Simulation summary

compound, symmetry, case, functional, remark, result
gaseous AsMe2(OtBu), -, name: (tert-butoxy)dimethylarsine, PBE0-D3(BJ)//ωB97X-D3(BJ), not checked against measurements; the ion is at best metastable, adiabatic electron affinity -0.56 eV; anion vertical detachment energy 1.15 eV
Ge, Fd3̄m, "interstitial F at the perfect screw dislocation, Burgers vector 1/2⟨110⟩, line along ⟨110⟩, core structure: glide set, reconstructed with a double period, one defect per 16.1 Å of line", HSE06 on r²SCAN geometries, the same calculation in r2SCAN missed its lab check in Si; an electronic state is unsure, "binding energy to the dislocation (positive if they attract, Fermi level 48% of the way up the gap, charge +1 at the core and -1 in the bulk) 0.82 eV; binding energy to the dislocation (positive if they attract, charge -1) 0.52 eV"
polar orthorhombic (Pca21) Hf0.5Zr0.5O2 with Mg on 6.25% of the cation sites and compensating vacancies on 3.12% of the O sites, -, "clamped to the polar phase's (111) plane at 0% biaxial strain, in its own lowest orientation, one quasi-random Hf15Zr15Mg2O62 cell", DFT-r2SCAN, not checked against measurements, shortest edge of the pseudocubic cell 5.063 Å; middle edge of the pseudocubic cell 5.077 Å; longest edge of the pseudocubic cell 5.246 Å
"MgZnO₂:Ga (space group Pmc2₁) with Ga substituting 6.25% of Mg, [Ga_Mg] = 1.3×10²¹ cm⁻³", -, "ordered-alloy model without spin-orbit coupling, periodic arrangement of neutral dopant atoms, undoped bulk r2SCAN cell dimensions", DFT-r2SCAN, the same calculation in HSE06 missed its lab check, calculated change in the band gap (undoped host with as many electrons in jellium) -0.030 eV; rise of the absorption edge (undoped host with as many electrons in jellium) 1.085 eV; optical effective mass (undoped host with as many electrons in jellium) 0.505 m_e; unscreened plasma energy (undoped host with as many electrons in jellium) 1.90 eV
a-In-Ga-O (cation ratio In:Ga = 1:5), -, "Ga atom (bonded to 4 O; 3.55 Å from the defect) at interstitial H (charge -1; as H on metal; nearest metals In at 1.8 Å, In at 2.0 Å, Ga at 2.8 Å, Ga at 2.8 Å and In at 3.2 Å)", DFT-r2SCAN, "not checked against measurements; a learned potential made the glass; usually not the lowest form at this charge; includes a lasting rearrangement of the glass; without the cell's charged background, about 0.2 eV higher per unit of positive charge; with the core hole its sign may differ", initial-state Ga 1s binding-energy shift (relative to its element's mean in the defect-free film) 0.04 eV; initial-state Ga 1s binding-energy shift (relative to the same atom without the defect) 0.14 eV
α-Al₂O₃, R3̄c, "Ca substitutional on Al, charge +1, spin 1, about C1 symmetry, nucleus: O with 3 Al at 1.86 to 1.95 Å, 1 O at 2.14 Å and 1 Ca at 2.16 Å, 2.14 Å from the atom with the most spin", DFT-HSE06, -, net p spin on the atom (in its PAW sphere) 0.373 electrons
ligand redistribution Ta(CH₃)₃Cl₂(g) + Zn(C₂H₅)₂(g) → Ta(C₂H₅)(CH₃)₃Cl(g) + Zn(C₂H₅)Cl(g), -, -, PBE0-D3(BJ) on a saddle from the learned potential OrbMol-v2, not checked against measurements; DFT didn't confirm this saddle, transition-state electronic energy relative to the separated reactants (singlet path) 18.9 kJ/mol
H/Si(110) (H-capped everywhere but the reacting site), -, "band of the Si-O stretch of OH bonded to Si (mixed with the bend of OH bonded to Si; motion of the slab's own bonds; one mode per cell) at the reacting site after the step H2O(g) → OH* + H* (at two bonded surface atoms (bare Si and bare Si)), simulation cell of 1.3 nm²", r²SCAN+rVV10, the product may have lower forms, harmonic wavenumber 807 cm-1
Ti₂CN, I4₁/amd, "Sn substitutional on N, alloy with an ordered atomic arrangement", DFT-r2SCAN, -, Bader charge of Sn -0.53 e; magnetic moment of Sn 0 μB; relaxation volume 20.9 Å³; shortest Sn-Ti distance 2.42 Å; shortest Sn-C distance 3.05 Å; shortest Sn-N distance 3.07 Å
InGaZnO₄, P2/m, "defect pair of a Li substitutional on Zn and a Mg substitutional on Zn, Ga and Zn ordered in rows, charge +1, spin 1, about Cs symmetry, nucleus: Mg with 5 O at 1.97 to 2.17 Å, part of the defect, 4.11 Å from the atom with the most spin", r²SCAN on HSE06 geometries, -, quadrupole coupling eQVzz/h of ²⁵Mg -2.09 MHz; net spin on the atom (in its Voronoi cell) 0.000 electrons
HfSiO4, I41/amd, "Y on Hf's site next to a vacancy of O, in its lowest form at each charge", DD-r²SCAN, the pair may not be bound; the supercell may bias an open shell's anisotropy; not checked against measurements, "lowest principal value of the elastic dipole (positive if it expands the crystal) (charge -2, Fermi level at the valence band top) 5.3 eV; middle principal value of the elastic dipole (positive if it expands the crystal) (charge -2, Fermi level at the valence band top) 13.1 eV; highest principal value of the elastic dipole (positive if it expands the crystal) (charge -2, Fermi level at the valence band top) 16.7 eV"
Al, Fm3̄m, "randomly distributed In_Al substitutional defects, 5.8 defects per 100 lattice sites, static lattice, directionally averaged", PBEsol + Kubo-Greenwood, -, residual resistivity 1.4 μΩ cm; residual resistivity per defect concentration 0.24 μΩ cm per % of sites
amorphous InGaZn₄O₇ with an amorphous HfO₂ overlayer, -, O atom (bonded to 3 Hf at 2.02 to 2.38 Å and 1 Zn at 2.04 Å; 1.4 Å from the defect's centre; 3.5 Å into the amorphous HfO2 from the interface) at an O vacancy (charge +2; 3.1 Å into the amorphous HfO2 from the interface) in a stack, r²SCAN ΔSCF on HSE06 geometries, atoms' shifts narrowly missed their lab check; one small model of the interface; includes a wider rearrangement of the stack, core-level O 1s binding-energy shift (relative to the same atom without the defect) 0.89 eV
β-Ga₂O₃, -, "defect pair of a C substitutional on O and an interstitial Li atom, charge 0, spin 1/2, on the O site with 4 Ga at a mean 2.01 Å, about C1 symmetry, nucleus: O with 4 Ga at 1.87 to 2.12 Å, 3.09 Å from the atom with the most spin", DFT-HSE06, this charge is never the stable one, net p spin on the atom (in its PAW sphere) 0.031 electrons
"iPrOH adsorbed on hydroxylated monoclinic HfO2(001), with 7.6 bridging OH per nm²", -, "coverage 0.95 per nm², intact", r²SCAN+rVV10, not checked against measurements, adsorption energy (negative if bound) -1.28 eV
HfZrO4, Pc, "Ta on Hf's site, polar orthorhombic phase, Hf and Zr in alternate (001) planes, charge 0, spin 1/2, about C1 symmetry, nucleus: Hf with 7 O at 2.03 to 2.27 Å, 3.77 Å from the atom with the most spin", DD-PBE0 on HSE06 geometries, hardly checked against measurements for such a metal; the isotropic part lacks core polarization, isotropic ¹⁷⁷Hf hyperfine coupling a 2.18 MHz; axial ¹⁷⁷Hf hyperfine coupling b (A∥ = a + 2b) 0.36 MHz
GaAs(110) clean surface, -, "reaction H2S(g) → SH* + H* (dissociative adsorption; SH goes to the Ga atom and H to the As atom) at two top atoms that face each other across a trough (bare Ga and bare As), surface supercell of 1.35 nm²", r²SCAN+rVV10, not checked against measurements, adsorption energy before reaction (negative if bound) -0.86 eV; reaction energy (from the separated reactants to the product) -0.68 eV
bilayer of HfSSe (S-Hf-Se from the bottom) in AbC BaC stacking, -, "stacking listed bottom to top, anions in uppercase", rev-vdW-DF2, not checked against measurements; sensitive to the choice of valence shells, energy relative to AbC AcB stacking -4.14 meV per unit cell; interlayer spacing between the facing atomic planes 3.072 Å
Si–N bond cleavage in Si(NH₂)(OH)₂-NHSiH₃ (a silicon nitride cluster model) by HF₂⁻ with NH₄⁺ in aqueous solution, -, associative route in 1 M pre-associated etchant with 3 extra explicit solvent waters, ωB97M-V/SMD//B3LYP-D4, "this method missed its lab check; probably overstates the barrier, as another protonated group would leave first; ωB97M-V's Si-N barriers are far below those from measured etch rates", gas-phase electronic part of the Gibbs energy barrier at 25 °C 89.0 kJ/mol; continuum solvation part of the Gibbs energy barrier at 25 °C -29.6 kJ/mol; zero-point part of the Gibbs energy barrier at 25 °C -9.2 kJ/mol; thermal enthalpy part of the Gibbs energy barrier at 25 °C -2.6 kJ/mol; entropic (-TΔS) part of the Gibbs energy barrier at 25 °C 4.7 kJ/mol
(100) face of bare copper, -, "ordered monolayer of the phosphonic acid C12H24F3O3P (R-PO(OH)2 → RPO3H* + ½ H2, R = 12,12,12-trifluorododecyl), molecular coverage 3.16 nm⁻², 1 per periodic cell", r²SCAN+rVV10 on rev-vdW-DF2 geometries, this kind of calculation missed its lab check; such changes were mostly too negative, change in work function on coating -0.55 eV
NiSi, Pnma, "free-standing 0.67 nm thick (010) film, 4 atomic layers, with 3.5 Cl atoms/nm² adsorbed in an ordered layer on the top face, 300 K, current along [100]", PBEsol on rescaled r²SCAN geometries, not checked against measurements, ballistic conductance per width 4.31 G₀/nm; ballistic conductance per cross-sectional area 0.501 ×10¹⁵ S/m²; ratio to the bulk's ballistic conductance per area 0.767; ratio to the bulk's conductivity (at the same constant relaxation time) 0.477; ratio to the clean film's ballistic conductance (along the same crystal direction) 0.728
"gas-phase oxidative addition of Si₂H₆ to Rh(Me-amd)(CO)₂, giving Rh(Me-amd)(SiH₃)₂(CO)₂", -, "Me-amd: N,N'-dimethylacetamidinate", PW6B95-D3(BJ)//ωB97X-D3(BJ), the same calculation in ωB97M-V missed its lab check on transition metals' reaction enthalpies, reaction enthalpy at 298 K -53.8 kJ/mol
zinc-blende BN, -, "B-on-N antisite, charge +3, spin 1/2, about C1 symmetry, nucleus: N with 4 B at 1.55 to 1.58 Å, 2.02 Å from the atom with the most spin", DD-PBE0 on HSE06 geometries, this charge is never the stable one, isotropic ¹⁴N hyperfine coupling a 30.0 MHz; axial ¹⁴N hyperfine coupling b (A∥ = a + 2b) 6.54 MHz; quadrupole coupling eQVzz/h of ¹⁴N 0.80 MHz; net spin on the atom (in its Voronoi cell) 0.108 electrons
AlSb (F-43m) with Te on 3.12% of the Sb sites (5.4×10²⁰ cm⁻³), -, "periodic array of neutral dopants, at the undoped r2SCAN+rVV10 lattice, no spin-orbit coupling", DFT-r2SCAN, not checked against measurements; the sampled k-points may miss some valleys, Fermi level above the conduction band edge (undoped host with as many electrons in jellium) 0.181 eV